Simulation summary

Within PBE+D3(BJ), a 2D form of Mg2SSe6Sn (remark: doubtful) is found to have an ionization energy of 6.2 eV.
Within r2SCAN meta-GGA, a 2D form of SSe5W3 (remark: doubtful) is found to have an ionization energy of 5.3 eV.
A 2D form of In2SeTe (+2% in-plane biaxial strain) was studied in HSE06 hybrid DFT, where its ionization energy equals 5.6 eV.
Within RPBE, a sheet of PtSe2 (+1% biaxial strain in its plane) is found to have an ionization energy of 5.6 eV.
Within PW91, a sheet of CoCl2 (-1.5% uniaxial strain along a shortest lattice vector) is found to have an ionization energy of 6.3 eV.
A 2D form of MoO10SiV2 (uniaxial ΔL/L_0 = +1.5% along the in-plane direction orthogonal to a shortest lattice vector) was studied in DFT-LDA, where its ionization energy equals 8.5 eV.
Within rSCAN, a 2D form of MoSSe (remark: doubtful) is found to have an ionization energy of 5.5 eV.
Within DFT (PBEsol), a 2D form of germanium selenide (GeSe) (+6% in-plane biaxial strain) is found to have an ionization energy of 5.3 eV.
A 2D form of GeSe4Sn was studied in revPBE, where its ionization energy equals 5.7 eV.
Within HSE06 hybrid DFT, a 2D form of tungsten disulfide (WS2) (+0.5% in-plane biaxial strain) is found to have an ionization energy of 6.2 eV.
Within LAK, a 2D form of S2Se2SnZr (remark: doubtful) is found to have an ionization energy of 6.3 eV.
A sheet of AsSbSTe2 was studied in PW91, where its ionization energy equals 4.8 eV.